{"compound": "gas-phase dissociation MeCN → CMe + N", "system": "parent molecule: acetonitrile", "method": "r2SCAN-D4//ωB97X-D3(BJ)", "remark": "not checked against measurements", "bond dissociation energy D_0 [eV]": 9.02}
{"compound": "gas-phase CH₂F₂ fragmenting into CHF₂ and atomic hydrogen", "method": "PBE0-D3(BJ)//ωB97X-D3(BJ)", "remark": "not checked against measurements", "bond dissociation energy D_0 [eV]": 4.11}
{"compound": "gas-phase dissociation Zn(OH)(dmap) → Zn(dmap) + OH", "system": "dmap: 1-dimethylamino-2-propoxo", "method": "B2GP-PLYP-D3(BJ)//ωB97X-D3(BJ)", "remark": "not checked against measurements", "bond dissociation energy D_0 [eV]": 4.33}
{"compound": "gas-phase dissociation Ru(CO)4(CNMe) → Ru(CO)3(CNMe) + CO", "system": "CNMe: methyl isocyanide", "method": "PBE0-D3(BJ)//ωB97X-D3(BJ)", "remark": "not checked against measurements", "bond dissociation energy D_0 [eV]": 1.45}
{"compound": "the gas-phase dissociation AlMe(AsH3) → AlMe + AsH3", "method": "CCSD(T)//ωB97X-D3(BJ)", "remark": "not checked against measurements", "bond dissociation energy D_0 [eV]": 0.05}
{"compound": "reaction LiCl(g) → Li(g) + Cl(g)", "method": "PBE0-D3(BJ)//ωB97X-D3(BJ)", "remark": "not checked against measurements", "bond dissociation energy D_0 [eV]": 4.62}
{"compound": "reaction PH(CF₃)(g) → PH(g) + CF₃(g)", "method": "r2SCAN-D4//ωB97X-D3(BJ)", "remark": "not checked against measurements", "bond dissociation energy D_0 [eV]": 2.70}
{"compound": "gas-phase dissociation Hf(iPr)(OMe)3 → Hf(iPr)(OMe)2 + OCH3", "method": "r2SCAN-D4//ωB97X-D3(BJ)", "remark": "not checked against measurements", "bond dissociation energy D_0 [eV]": 5.17}
{"compound": "gas-phase dissociation TiCl(OMe)3 → Ti(OMe)3 + Cl", "method": "B2GP-PLYP-D3(BJ)//ωB97X-D3(BJ)", "remark": "not checked against measurements", "bond dissociation energy D_0 [eV]": 4.41}
{"compound": "gas-phase dissociation nPrOH → CH2CH2OH + CH3", "system": "parent molecule: 1-propanol", "method": "CCSD(T)//ωB97X-D3(BJ)", "remark": "not checked against measurements", "bond dissociation energy D_0 [eV]": 3.78}
{"compound": "the gas-phase dissociation SnH3(SiMe3) → SnH3 + SiMe3", "method": "CCSD(T)//ωB97X-D3(BJ)", "remark": "not checked against measurements", "bond dissociation energy D_0 [eV]": 2.97}
{"compound": "gas-phase dissociation CH2=C=O → CHCO + H", "system": "parent molecule: ketene", "method": "r2SCAN-D4//ωB97X-D3(BJ)", "remark": "not checked against measurements", "bond dissociation energy D_0 [eV]": 4.30}
{"compound": "the gas-phase dissociation WHCl4 → WCl4 + H", "method": "r2SCAN-D4//ωB97X-D3(BJ)", "remark": "not checked against measurements", "bond dissociation energy D_0 [eV]": 1.93}
{"compound": "reaction SnCl(OH)(g) → SnCl(g) + OH(g)", "method": "CCSD(T)//ωB97X-D3(BJ)", "remark": "not checked against measurements", "bond dissociation energy D_0 [eV]": 4.04}
{"compound": "the gas-phase dissociation PdCp(OH) → Pd(OH) + Cp", "method": "B2GP-PLYP-D3(BJ)//ωB97X-D3(BJ)", "remark": "not checked against measurements; a ground state's spin is unsure", "bond dissociation energy D_0 [eV]": 2.38}
{"compound": "gas-phase YBr₂ fragmenting into YBr and atomic bromine", "method": "CCSD(T)//ωB97X-D3(BJ)", "remark": "not checked against measurements", "bond dissociation energy D_0 [eV]": 4.18}
{"compound": "the gas-phase dissociation c-C4H2F6 → C4HF6 (SMILES FC1(F)[CH]C(F)(F)C1(F)F) + H", "system": "parent molecule: 1,1,2,2,3,3-hexafluorocyclobutane", "method": "B2GP-PLYP-D3(BJ)//ωB97X-D3(BJ)", "remark": "not checked against measurements", "bond dissociation energy D_0 [eV]": 4.35}
{"compound": "the gas-phase dissociation W(CO)2 → W(CO) + CO", "method": "ωB97M-V//ωB97X-D3(BJ)", "remark": "not checked against measurements; a ground state's spin is unsure", "bond dissociation energy D_0 [eV]": 2.02}
{"compound": "the gas-phase dissociation SiMe3(SH) → SiMe2(SH) + CH3", "method": "CCSD(T)//ωB97X-D3(BJ)", "remark": "not checked against measurements", "bond dissociation energy D_0 [eV]": 3.88}
{"compound": "the gas-phase dissociation NiCl2(NCMe) → NiCl(NCMe) + Cl", "system": "NCMe: acetonitrile", "method": "ωB97M-V//ωB97X-D3(BJ)", "remark": "not checked against measurements", "bond dissociation energy D_0 [eV]": 2.95}
{"compound": "gas-phase AlCl₂(NC₄H₈) fragmenting into AlCl(NC₄H₈) and atomic chlorine", "system": "ligand: pyrrolidino", "method": "B2GP-PLYP-D3(BJ)//ωB97X-D3(BJ)", "remark": "not checked against measurements", "bond dissociation energy D_0 [eV]": 5.05}
{"compound": "gas-phase IrH₂F fragmenting into IrHF and atomic hydrogen", "method": "ωB97M-V//ωB97X-D3(BJ)", "remark": "not checked against measurements; a ground state's spin is unsure", "bond dissociation energy D_0 [eV]": 3.09}
{"compound": "the gas-phase dissociation RhHF2 → RhHF + F", "method": "PBE0-D3(BJ)//ωB97X-D3(BJ)", "remark": "not checked against measurements", "bond dissociation energy D_0 [eV]": 3.92}
{"compound": "gas-phase dissociation AlCl2(OPh) → AlCl2 + OPh", "method": "r2SCAN-D4//ωB97X-D3(BJ)", "remark": "not checked against measurements", "bond dissociation energy D_0 [eV]": 3.84}
{"compound": "gas-phase dissociation SiHEt → SiH + C2H5", "method": "r2SCAN-D4//ωB97X-D3(BJ)", "remark": "not checked against measurements", "bond dissociation energy D_0 [eV]": 2.74}
{"compound": "the gas-phase dissociation Al(CF3)Cl2 → AlCl2 + CF3", "method": "B2GP-PLYP-D3(BJ)//ωB97X-D3(BJ)", "remark": "not checked against measurements", "bond dissociation energy D_0 [eV]": 3.19}
{"compound": "the gas-phase dissociation SnCl(NMe2) → Sn(NMe2) + Cl", "method": "PBE0-D3(BJ)//ωB97X-D3(BJ)", "remark": "not checked against measurements", "bond dissociation energy D_0 [eV]": 4.11}
{"compound": "reaction HCOOH(g) → HCO(g) + OH(g)", "system": "parent molecule: formic acid", "method": "CCSD(T)//ωB97X-D3(BJ)", "remark": "not checked against measurements", "bond dissociation energy D_0 [eV]": 4.61}
{"compound": "the gas-phase dissociation BMe2(NCO) → BMe(NCO) + CH3", "method": "r2SCAN-D4//ωB97X-D3(BJ)", "remark": "not checked against measurements", "bond dissociation energy D_0 [eV]": 4.01}
{"compound": "gas-phase dissociation AlMe(NEtMe) → AlMe + NEtMe", "method": "CCSD(T)//ωB97X-D3(BJ)", "remark": "not checked against measurements", "bond dissociation energy D_0 [eV]": 2.37}
{"compound": "gas-phase dissociation SiCl3(NHtBu) → SiCl3 + NHtBu", "method": "r2SCAN-D4//ωB97X-D3(BJ)", "remark": "not checked against measurements", "bond dissociation energy D_0 [eV]": 4.12}
{"compound": "gas-phase dissociation InMe2(nPr) → InMe(nPr) + CH3", "method": "B2GP-PLYP-D3(BJ)//ωB97X-D3(BJ)", "remark": "not checked against measurements", "bond dissociation energy D_0 [eV]": 2.62}